Q: What does a fit to the RPA's screening (on r2SCAN's bands) give for Os2ZrSi (space group Fm-3m)?
A: The inverse screening length is 1.54 Å⁻¹.

Task: estimate the a fit to the RPA's screening (on r2SCAN's bands) result for MgPdTeO6 (space group P42nm).
Answer: inverse screening length 1.39 Å⁻¹

Task: estimate the a fit to the RPA's screening (on r2SCAN's bands) result for RbTl3Cl2F2 (space group R-3m).
Answer: inverse screening length 1.21 Å⁻¹

Task: estimate the a fit to the RPA's screening (on r2SCAN's bands) result for Cu2ZnGeSe2S2 (space group Pmn21).
Answer: inverse screening length 1.25 Å⁻¹